Q: What does hybrid DFT (HSE06) give for an Al vacancy near the interface of SiO2 on the polar faces of Al0.25Ga0.75N (3.1 Å into the Al0.25Ga0.75N from interface 1, the metal face, (0001), of Al0.25Ga0.75N against SiO2, at a site bonded to 4 N) (remark: one site in one model; includes a wider rearrangement of the stack; not converged with the cell's size; this method missed its lab check)?
A: The transition level above valence band of Al0.25Ga0.75N (-2/-3) is 2.14 eV, the transition level below conduction band of Al0.25Ga0.75N (-2/-3) is 1.58 eV, the transition level above valence band of amorphous SiO2 (-2/-3) is 3.08 eV and the transition level below conduction band of amorphous SiO2 (-2/-3) is 4.39 eV.

Q: What does TASK give for N on O's site near the interface of Al2O3 on Al0.25Ga0.75N(0001) (1.7 Å into the amorphous Al2O3 from interface 2, the N face, (000-1), of Al0.25Ga0.75N against Al2O3, at a site bonded to 3 Al) (remark: one site in one model; the defect moves or rebonds away from this site; the same calculation in HSE06 missed its lab check)?
A: The transition level above valence band of Al0.25Ga0.75N (0/-1) is 0.67 eV.

Task: estimate the DFT (r2SCAN) result for a •N≡Ga3 dangling bond with an added Cl, near the interface of Si₃N₄ on polar-face Al₀.₂₅Ga₀.₇₅N (distance from interface 2 1.0 Å, within Al₀.₂₅Ga₀.₇₅N, (0001̄) N-face in contact with Si₃N₄) (remark: one site in one model; a lower structure may be missing; the passivant also bonds to other atoms; the passivant doesn't stay bonded at the defect; the defect moves or rebonds away from this site; the same calculation in HSE06 missed its lab check).
Answer: transition level above valence band of Al0.25Ga0.75N (0/-2) 1.39 eV